With HSE06, we obtain for Si_Ge⁰ (site 2 of 2) in ZrGe₂Si₃N₈ (Cc, monoclinic) (28 atoms per supercell, pure elements as reference) a formation energy of -2.6 eV. With r²SCAN+D3(BJ)-ATM, we obtain for a neutral Cu interstitial in VPt2Se4Te2 (C2/m) (27-atom cell, from the pure elements) (remark: doubtful: it includes the strain energy of another functional's geometry) a formation energy of 0.3 eV.